Computed values

We ran r²SCAN on Cs2LiLuCl6 (R-3m) and found that its volume is 28.8 Å³/atom.
When ZrPtP2Cl2 (P2/m) is calculated with r²SCAN, the lattice constant a is 5.981 Å, the lattice constant b is 3.904 Å, the lattice constant c is 6.095 Å, the density is 5.575 g/cm³, the mean distance to the nearest neighbour is 2.384 Å and the β of the conventional cell is 118.7 °.
We ran PET-MAD-S 1.6 (machine-learned potential) on Zn6PAs3 (R-3m) and found that its energy of formation is -0.07 eV/atom.
We ran PBE0@PBE on W2S3Se (P3m1) and found that its computed smallest direct gap is 2.644 eV.
When CdHgBe3Se5 (Imm2) (+1.2% uniaxial deformation along [100]) is calculated with vdW-DF2, the mean electron mass is 0.15 m_e.
When WPtSe4 (P2/m) is calculated with LDA (VWN), the density of states within about 0.2 eV of the Fermi level is 0.560 states/eV per atom.
When Hf2Zr3NbN6 (P3m1) is calculated with LDA (remark: doubtful: it includes the strain energy of another functional's geometry), the energy of formation is -2.01 eV/atom.
We ran PBE on PbCdS2 (R3m) and found that its energy of formation is -0.48 eV/atom.
We ran r²SCAN on CuLi2Sb (Fm-3m) (in the unit cell of NaLi2Sb) and found that its mean distance to the nearest neighbour is 2.952 Å and its mean distance from the Cu site to its 8 nearest neighbours is 2.952 Å.
When GeSiS4 (I-4) is calculated with RPBE, the hole mass (harmonic mean over directions) is 1.617 m_e.
We ran WC on a sheet of SnNiBr4 and found that its electron affinity is 5.32 eV.
When TaWCN (Pmm2) (-2% (001) biaxial strain) is calculated with MACE-MPA-0 (machine-learned potential), the volume is 10.3 Å³/atom.
When NaGd4MnO8 (Cmmm) is calculated with PBE+U, the energy of formation is -3.08 eV/atom.
We ran PBE+D3(BJ) on ZrCl4 (zirconium tetrachloride) (P2/c) (-2.4% (010) biaxial strain) and found that its computed smallest direct gap is 3.599 eV.
We ran PBEsol on TaZn2 (Fd-3m) (+0.5% uniaxial deformation along [111]) and found that its volume is 14.4 Å³/atom.
We ran r²SCAN on Ta3NbO10 (Pmm2) (+3% uniaxial strain along [001]) and found that its lattice constant a is 3.814 Å, its lattice constant b is 7.235 Å, its lattice constant c is 6.388 Å, its density is 7.497 g/cm³, its mean distance to the nearest neighbour is 1.926 Å and its shortest distance from Ta to its first shell of neighbours is 1.914 Å.